InGaZnO4 in a low-density amorphous state at 5.53 g/cm³, O atom (of a hydroxyl; neighbours Ga at 1.87 Å (which has 3 O), In at 2.18 Å (5 O); H at 0.984 Å; 0.98 Å from the defect) at an O vacancy holding two H (charge +2; as one H on metal and a hydroxyl; the missing O was bonded to 3 In and 1 Ga; nearest metals Ga at 1.9 Å, In at 2.3 Å, In at 2.4 Å, In at 2.6 Å and In at 3.5 Å) | LAK ΔSCF on r2SCAN geometries (remark: a learned potential made the glass; includes a lasting rearrangement of the glass; without the cell's charged background, about 0.2 eV higher per unit of positive charge) | O 1s core-level shift (CLS) from the mean O binding energy in the pristine film 1.53 eV
monoclinic HfO2 [P21/c], P on Hf's site, charge -1, atom: O with 3 Hf at 2.06 to 2.11 Å, 2.8 Å from the defect | HSE06 ΔSCF on r2SCAN geometries (remark: such values missed their lab check) | O 1s XPS chemical shift vs. the equivalent site in the defect-free crystal -1.03 eV | O 1s core-level binding energy shift relative to the average over O sites in the perfect crystal -0.77 eV
amorphous InGaO_x (In/Ga = 1/5), O atom (neighbours Ga at 1.86 Å (which has 4 O), Ga at 1.88 Å (4 O), Ga at 1.96 Å (3 O); 2.9 Å from the defect) at an O vacancy (charge 0; the missing O was bonded to 3 Ga; nearest metals Ga at 1.4 Å, Ga at 1.5 Å, Ga at 2.3 Å, Ga at 2.7 Å and Ga at 3.4 Å) | LAK ΔSCF on r2SCAN geometries (remark: not checked against measurements; a learned potential made the glass; includes a lasting rearrangement of the glass) | O 1s core-level shift (CLS) from the mean O binding energy in the pristine film 0.66 eV
Ru(0001)-(2×2) with 0.25 ML of O in hcp sites, O atom (bonded to Mo, and to Ru of the surface) of intact adsorbed MoOCl4, adsorbed at a surface density of 0.99 × 10¹⁴ per cm² | RPBE ΔSCF on r2SCAN+rVV10 geometries (remark: not checked against measurements; at best metastable, as a reacted form is lower) | O 1s binding energy plus the adsorbate-free surface's work function minus the 1s binding energy of O bonded to Mo in gaseous MoOCl4 -3.54 eV